DFT results

PET-OMat-S (machine-learned potential) predicts that Pd₄Ni₂Ge₂Si (space group Amm2) (remark: without LO-TO splitting) has a highest Γ-point phonon frequency of 357 cm^-1.
HSE06 hybrid DFT gives a neutral vacant S site (Va_S) (next to 4 Hg) in Hg₃Zn₃S₂Se₄ (space group P3m1) (cell size N_atoms = 48) an average outward breathing displacement of the defect's nearest neighbours of -0.213 Å and a maximum host-atom displacement Δr_max of 1.647 Å.